Calculated properties

Compound & Space group & Case & Method & Result \\
\hline
Ba$_2$SrMgO & P4/mmm & neutral Ba$_{\mathrm{Mg}}$ defect, 30-atom cell & DFT-HSE06 & density of states within about 0.4 eV of the Fermi level 0.665 states/eV per atom \\
Hf5ZrC4N2 & P3m1 & neutral C vacancy (site 3 of 4), 48-atom cell & DFT-PBEsol & density of states within about 0.4 eV of the Fermi level 0.216 states/eV per atom \\
Ti5TaAl2C4 & P-3m1 & neutral Ti vacancy (site 3 of 3), 48-atom cell & DFT-r2SCAN & density of states within about 0.4 eV of the Fermi level 0.355 states/eV per atom \\
K2LaRuO6 & Fm-3m & neutral K-site vacancy, 30-atom supercell & MS-PBEl & density of states within about 0.4 eV of the Fermi level 0.453 states/eV per atom \\
Sc$_2$CrC$_2$ & C2/m & - & DFT-r2SCAN & density of states within about 0.4 eV of the Fermi level 0.556 states/eV per atom \\
NiAgAl$_3$ & R3m & - & DFT-r2SCAN & density of states within about 0.4 eV of the Fermi level 0.473 states/eV per atom \\
CrMn$_3$Te$_8$ & R$\bar{3}$m & - & rVV10 & density of states within about 0.4 eV of the Fermi level 0.502 states/eV per atom; spin polarisation near the Fermi level 16.16 %; shear modulus (Hill average) 12.40 GPa; Young's modulus (Hill average) 32.93 GPa; elastic constant C11 63.43 GPa; elastic constant C12 19.20 GPa \\
Nb$_2$MoSe$_6$ & P$\bar{1}$ & - & optB88-vdW & density of states within about 0.4 eV of the Fermi level 0.379 states/eV per atom \\
Rh2Pt & Pnma & neutral Pt vacancy, 24-atom cell & r2SCAN+SOC & density of states within about 0.4 eV of the Fermi level 1.459 states/eV per atom \\
TiRhAs & P31m & Mn substituting for Ti, 1 in 9 & DFT-PBEsol & density of states within about 0.4 eV of the Fermi level 0.744 states/eV per atom; spin polarisation near the Fermi level 2.82 %; net spin moment of the cell 3.041 μB; largest spin moment on one atom 3.467 μB \\
SrCu$_2$O$_3$ & Cmmm & In$_{\mathrm{Sr}}$ defect, 1 in 6 & DFT-PBEsol & density of states within about 0.4 eV of the Fermi level 0.312 states/eV per atom \\
ordered Ti$_2$Ge$_{0.5}$Si$_{0.5}$ & P4/mcc & neutral Vac$_{\mathrm{Ge}}$ defect, 24-atom cell & DFT-PBEsol & density of states within about 0.4 eV of the Fermi level 0.795 states/eV per atom \\